- α-cristobalite SiO2(101) with 4.9 single silanols per nm², surface O atom (bonded to Si, and to Ni of the adsorbate; accepting an H bond from O; level with the adsorbate-free surface's top heavy atom) beside the adsorbed product of the step O-H* + Ni(iPr-amd)2 → O-Ni(iPr-amd)* + HiPr-amd (iPr-amd = N,N'-diisopropylacetamidinato), coverage 0.61 per nm²: HSE06 ΔSCF on r²SCAN+rVV10 geometries (remark: its lab check passed, but had no case like this; the product may have lower forms) BE(O 1s) relative to E_vac of the surface prior to adsorption (single-line experimental calibration) 536.23 eV, O 1s BE shift from the substrate signal -1.72 eV
- bare anatase TiO2(101), O atom (in C9H21O3Ti; bonded to C and Ti) of the adsorbed product of the step Ti(OiPr)4 → Ti(OiPr)3* + OiPr*, coverage 0.86 per nm²: HSE06 ΔSCF on r²SCAN+rVV10 geometries (remark: its lab check passed, but had no case like this; the product may have lower forms) BE(O 1s) relative to E_vac of the surface prior to adsorption (single-line experimental calibration) 537.25 eV, O 1s BE shift from the substrate signal 1.61 eV
- pristine aluminum (111) substrate, O atom (in CO; bonded to C; one of 2 alike) of the adsorbed product of the step W(CO)5* → W(CO)4* + CO* (earlier: W(CO)6 dissociates at its bond to CO), adsorbate coverage of 0.91 per nm²: RPBE ΔSCF on r²SCAN+rVV10 geometries (remark: its lab check passed, but had no case like this; the product may have lower forms) O 1s binding energy (referenced to the Fermi level, calibrated to one measured line) 532.48 eV
- hydroxyl-covered (0001) face of alpha-Al₂O₃ bearing 15.3 bridged OH groups per square nanometre, surface O atom (bonded to H and 2 Al, and to Al of the adsorbate; 0.1 Å above the adsorbate-free surface's top heavy atom) beside the adsorbed product of the step O-H* + O-AlMe(OiPr)* → (O)2Al(OiPr)* + CH4 (earlier: AlMe2(OiPr) monomer binds at O-H and loses Me as CH4), adsorbate coverage of 0.73 per nm²: r²SCAN ΔSCF on r²SCAN+rVV10 geometries (remark: its lab check passed, but had no case like this; the product may have lower forms) BE(O 1s) relative to E_vac of the surface prior to adsorption (single-line experimental calibration) 537.14 eV, O 1s BE shift from the substrate signal 2.89 eV, O 1s XPS shift due to initial-state effects, measured from the substrate's own peak 2.06 eV, relaxation contribution to the O 1s chemical shift with respect to the substrate peak 0.83 eV
- Ru(0001)/a-SiO₂/Ru(0001) stack with 1.1 extra O atoms per nm², O atom (bonded to 1 Nb at 1.98 Å and 3 Ru at 2.14 to 2.20 Å; bonded to the added Nb; 1.5 Å outside the electrode's outer plane) at Nb on Si's site (2.5 Å into the amorphous SiO2 from the electrode's outer plane) in a stack: r²SCAN ΔSCF (remark: atoms' shifts narrowly missed their lab check; one small model of the interface; the oxide's binding energies are probably too high) O 1s BE (vs. EF, calibrated to one measured line) 530.43 eV
- fluorinated bixbyite In2O3(111), with 3.4 bridging F per nm², surface O atom (bonded to H and 3 In; donating an H bond to O; 0.9 Å below the adsorbate-free surface's top heavy atom) beside reacted acetylacetone (enol) (split into C5H7O2 (on In) and H (on O)), coverage 0.56 per nm²: r²SCAN ΔSCF on r²SCAN+rVV10 geometries (remark: its lab check passed, but had no case like this; other products may be lower) BE(O 1s) relative to E_vac of the surface prior to adsorption (single-line experimental calibration) 537.53 eV, O 1s BE shift from the substrate signal 2.14 eV, O 1s XPS shift due to initial-state effects, measured from the substrate's own peak 1.26 eV, relaxation contribution to the O 1s chemical shift with respect to the substrate peak 0.88 eV
- fluorinated w-ZnO(101̄0), 11.9 F nm⁻², surface O atom (bonded to 3 Zn; 2.7 Å below the adsorbate-free surface's top heavy atom) beside intact adsorbed iPrOH, adsorbate coverage of 0.75 per nm²: PBEsol ΔSCF on r²SCAN+rVV10 geometries (remark: its lab check passed, but had no case like this; the surface is metastable, as it has a lower form; a bond of the surface opens) BE(O 1s) relative to E_vac of the surface prior to adsorption (single-line experimental calibration) 536.62 eV, O 1s BE shift from the substrate signal -0.57 eV
- clean Cu₂O(111) surface, O atom (bonded to H and C; donating 2 H bonds to O) of intact adsorbed acetylacetone (enol), adsorbate coverage of 0.81 per nm²: PBEsol ΔSCF on r²SCAN+rVV10 geometries (remark: its lab check passed, but had no case like this; another termination may be more stable; the surface is metastable, as it has a lower form; includes a rearrangement of the slab; less sure, as electrons probably drifted into a level that the hole pulls down) BE(O 1s) relative to E_vac of the surface prior to adsorption (single-line experimental calibration) 538.64 eV, O 1s BE shift from the substrate signal 2.64 eV
- fluorinated monoclinic HfO2(001), with 7.6 bridging F per nm², O atom (in C6H15O3Si; bonded to C and Si, and to Hf of the surface) of reacted Si(OEt)4 (split into C6H15O3Si (on Hf and O) and C2H5O (on Hf)), coverage 0.95 per nm²: HSE06 ΔSCF on r²SCAN+rVV10 geometries (remark: its lab check passed, but had no case like this; one of several forms of this termination; the surface is metastable, as it has a lower form; other products may be lower) BE(O 1s) relative to E_vac of the surface prior to adsorption (single-line experimental calibration) 538.63 eV, O 1s BE shift from the substrate signal 2.15 eV
- hydroxylated (0001) slab of hexagonal La₂O₃ (OH coverage: 10.0 nm⁻²), surface O atom (bonded to H and 2 La, and to Al of the adsorbate; donating an H bond to O; 0.1 Å above the adsorbate-free surface's top heavy atom) beside the adsorbed product of the step O-H* + AlMe2(OiPr) → O-AlMe(OiPr)* + CH4, adsorbate coverage of 0.83 per nm²: r²SCAN ΔSCF on r²SCAN+rVV10 geometries (remark: its lab check passed, but had no case like this; one of several forms of this termination; the surface is metastable, as it has a lower form; the product may have lower forms; a little less sure, as it converged slowly) BE(O 1s) relative to E_vac of the surface prior to adsorption (single-line experimental calibration) 535.19 eV
- hydroxylated β-Ga2O3(010), with 5.8 terminal OH and 5.8 bridging OH per nm², surface O atom (bonded to 2 Ga, and to Ga of the adsorbate; 1.8 Å below the adsorbate-free surface's top heavy atom) beside the adsorbed product of the step O-GaMe2* + H2O → O-GaMe(OH)* + CH4 (earlier: GaMe3 binds at O-H and loses Me as CH4), coverage 0.73 per nm²: PBEsol ΔSCF on r²SCAN+rVV10 geometries (remark: its lab check passed, but had no case like this; the product may have lower forms) BE(O 1s) relative to E_vac of the surface prior to adsorption (single-line experimental calibration) 536.12 eV, O 1s BE shift from the substrate signal 0.35 eV
- metal-insulator-metal stack of monoclinic (010) ZrO₂ with (001) TiN electrodes and an additional oxygen dose of 5.5 × 10¹⁴ atoms/cm², O atom (bonded to 1 Ti at 1.95 Å and 2 Zr at 1.99 to 2.49 Å; 2.8 Å from the defect's centre; 2.0 Å into the monoclinic ZrO2(010) from the electrode's outer plane) at F on N's site (in the electrode's outer plane) in a stack: LAK ΔSCF on r²SCAN geometries (remark: atoms' shifts narrowly missed their lab check; one small model of the interface; the oxide's binding energies are probably too high) O 1s BE (vs. EF, calibrated to one measured line) 529.64 eV
- Ir(111), with a quarter layer of O in fcc hollows (2×2), surface O atom (bonded to 3 Ir, and to Mo of the adsorbate; 0.1 Å below the adsorbate-free surface's top heavy atom) beside intact adsorbed MoOCl4, coverage 0.98 per nm²: RPBE ΔSCF on r²SCAN+rVV10 geometries (remark: its lab check passed, but had no case like this; at best metastable, as a reacted form is lower) O 1s binding energy (referenced to the Fermi level, calibrated to one measured line) 531.14 eV
- amorphous Ta2O5 with 4.7 OH per nm², surface O atom (bonded to 2 Ta, and to Ta of the adsorbate; 1.8 Å below the adsorbate-free surface's top heavy atom) beside the adsorbed product of the step O-H* + Ta(NMe2)5 → O-Ta(NMe2)4* + HNMe2, coverage 0.79 per nm²: PBEsol ΔSCF on r²SCAN+rVV10 geometries (remark: its lab check passed, but had no case like this; one small patch, and a learned potential made the glass; the surface is metastable, as it has a lower form; the product may have lower forms) BE(O 1s) relative to E_vac of the surface prior to adsorption (single-line experimental calibration) 535.30 eV, O 1s BE shift from the substrate signal -0.04 eV
- O-covered W(110) (0.50 ML, threefold sites, 2×1), O atom (bonded to 3 W of the surface; one of 2 alike) of reacted RuO4 (split into O2Ru (on W) and 2 × O (on W)), adsorbate coverage of 0.88 per nm²: RPBE ΔSCF on r²SCAN+rVV10 geometries (remark: its lab check passed, but had no case like this; other products may be lower) O 1s binding energy (referenced to the Fermi level, calibrated to one measured line) 530.28 eV
- pristine palladium (111) substrate, O atom (in C5MoO5; bonded to C and Mo) of reacted Mo(CO)6 (split into C5MoO5 (on Pd) and CO (on Pd)), adsorbate coverage of 0.95 per nm²: PBEsol ΔSCF on r²SCAN+rVV10 geometries (remark: its lab check passed, but had no case like this; other products may be lower) O 1s binding energy (referenced to the Fermi level, calibrated to one measured line) 531.23 eV
- amorphous HfO2 between TiN(001) electrodes, O atom (bonded to 3 Hf at 2.04 to 2.13 Å; 2.0 Å from the defect's centre; 3.5 Å into the amorphous HfO2 from the electrode's outer plane) at interstitial H (1.6 Å into the amorphous HfO2 from the electrode's outer plane) in a stack: LAK ΔSCF on r²SCAN geometries (remark: atoms' shifts narrowly missed their lab check; one small model of the interface; the stack has a lower, rebuilt form; includes a wider rearrangement of the stack; atoms move off their sites; the oxide's binding energies are probably too high) O 1s BE (vs. EF, calibrated to one measured line) 531.09 eV
- clean (1̄11) face of ZrO₂ in the monoclinic phase, O atom (bonded to C, and to Zr of the surface; O-C 1.27 Å, O-surface Zr 2.22 Å) of intact adsorbed dicobalt hexacarbonyl tert-butylacetylene, adsorbate coverage of 0.75 per nm²: PBEsol ΔSCF on r²SCAN+rVV10 geometries (remark: its lab check passed, but had no case like this; at best metastable, as a reacted form is lower) BE(O 1s) relative to E_vac of the surface prior to adsorption (single-line experimental calibration) 536.31 eV, O 1s BE shift from the substrate signal 0.97 eV
- amorphous InGaZnO4 with 6.9 OH per nm², O atom (in C6H14O2Ti; bonded to C and Ti; one of 2 alike) of the adsorbed product of the step O-H* + O-Ti(OiPr)3* → (O)2Ti(OiPr)2* + iPrOH (earlier: Ti(OiPr)4 binds at O-H and loses OiPr as iPrOH), coverage 0.86 per nm²: r²SCAN ΔSCF on r²SCAN+rVV10 geometries (remark: its lab check passed, but had no case like this; one small patch, and a learned potential made the glass; the surface is metastable, as it has a lower form; the product may have lower forms) BE(O 1s) relative to E_vac of the surface prior to adsorption (single-line experimental calibration) 535.80 eV, O 1s BE shift from the substrate signal 1.25 eV, O 1s XPS shift due to initial-state effects, measured from the substrate's own peak 0.33 eV, relaxation contribution to the O 1s chemical shift with respect to the substrate peak 0.92 eV
- AlN(0001), with OH on three in four of the top Al atoms and H2O on the rest, surface O atom (bonded to H and Al; accepting an H bond from O; level with the adsorbate-free surface's top heavy atom) beside reacted acetic acid (split into C2H3O2 (on Al) and H (on O)), coverage 1.00 per nm²: PBEsol ΔSCF on r²SCAN+rVV10 geometries (remark: its lab check passed, but had no case like this; the slab has an unscreened polarization field; the surface is metastable, as it has a lower form; the slab's own field lowers the top's lines by roughly 0.55 eV against the substrate's; other products may be lower) BE(O 1s) relative to E_vac of the surface prior to adsorption (single-line experimental calibration) 536.16 eV
- Si(100)-(2×1), with one F on each dimer atom, O atom (bonded to 2 Si of the surface; one of 2 alike) of reacted RuO4 (split into O2Ru (on Si) and 2 × O (on Si)), coverage 0.85 per nm²: PBEsol ΔSCF on r²SCAN+rVV10 geometries (remark: its lab check passed, but had no case like this; other products may be lower) BE(O 1s) relative to E_vac of the surface prior to adsorption (single-line experimental calibration) 537.76 eV
- Si0.5Ge0.5(100), with OH on each dimer's Si and H on its Ge, on alternate sides of the row, surface O atom (bonded to H, and to Al of the adsorbate; accepting an H bond from O; 0.9 Å above the adsorbate-free surface's top heavy atom) beside reacted AlEt3 (split into C4H11AlO (with OH from the slab, with no bond to the surface) and C2H5 (on Si)), coverage 0.82 per nm²: HSE06 ΔSCF on r²SCAN+rVV10 geometries (remark: its lab check passed, but had no case like this; one random arrangement of the alloy; other products may be lower) BE(O 1s) relative to E_vac of the surface prior to adsorption (single-line experimental calibration) 536.34 eV